Q: What does transition-state theory on rev-vdW-DF2//r2SCAN+rVV10 give for the etch step (*Si)2(*SiH)CF + HF(g) → (*Si)(*SiH)CHF + *SiF (HF breaking the C-Si back bond; C in place of the reacting Si atom) on Si(100)-(2×1):H with one H per dimer atom (lateral cell size: 1.18 nm²) (remark: r2SCAN+rVV10 missed its lab check on barriers)?
A: The log base 10 of the number of barrier crossings per second per open site from the gas at 25 °C and 1 Torr is -17.5, the log base 10 of the number of barrier crossings per second per open site from the gas at 250 °C and 1 Torr is -8.7, the log base 10 of the number of barrier crossings per second per open site from the gas at 600 °C and 1 Torr is -3.9, the decadic logarithm of the barrier-crossing rate constant in s⁻¹ from the adsorbed state at 25 °C is -13.4, the decadic logarithm of the barrier-crossing rate constant in s⁻¹ from the adsorbed state at 250 °C is -2.3 and the decadic logarithm of the barrier-crossing rate constant in s⁻¹ from the adsorbed state at 600 °C is 3.6.

Task: estimate the transition-state theory on r2SCAN+rVV10 result for the reaction O-Zr(C5H5)(NMe2)2* + NH3 → O-Zr(C5H5)(NH2)(NMe2)* + HNMe2 (co-reactant's ligand exchange; following O-H* + ZrCp(NMe2)3 → O-Zr(C5H5)(NMe2)2* + HNMe2; the grafted Zr is bonded to one O of the surface) on α-cristobalite SiO2(101) with 4.9 single silanols per nm² (1.63 nm² cell) (remark: this method missed its lab check on barriers; a barrierless path may exist; a higher saddle may lie on the way; a lower path may exist; other bonds change too; the products lie above the transition state).
Answer: decadic logarithm of the rate per available site in 1/s, from the gas phase over the barrier, at 1 Torr and 100 °C 2.5, decadic logarithm of the rate per available site in 1/s, from the gas phase over the barrier, at 1 Torr and 200 °C 2.2, decadic logarithm of the rate per available site in 1/s, from the gas phase over the barrier, at 1 Torr and 300 °C 2.0 and decadic logarithm of the rate per available site in 1/s, from the gas phase over the barrier, at 1 Torr and 400 °C 1.8